gaseous Mg(allyl)2⁻, doublet, rearranged, anion of: bis(allyl)magnesium by ωB97X-D3(BJ) => stockholder (Hirshfeld) charge on Mg 0.09 e, Hirshfeld N$_α$ − N$_β$ for the Mg atom 0.80